Simulation summary

| compound | symmetry | functional | formation energy from the elements [eV atom⁻¹] |
|---|---|---|---|
| magnesium titanium molybdenum oxide (MgTiMo2O6) | Imm2 | r²SCAN+U | -2.40 |